Calculated properties

Fe1 Si2 [Cmce, #64], +3% biaxial strain in (100), no Poisson relaxation; PET-MAD-S 1.6 (machine-learned potential); strain-induced change in total energy: 27.28 meV/atom; mean biaxial stress (tension positive): 11.45 GPa
Br2 Ge1 La2 [P-3m1, #164], under +2.25% shear between [1-100] and [11-20]; rev-vdW-DF2; strain-induced change in total energy: 1.130 meV/atom; τ_shear: 0.497 GPa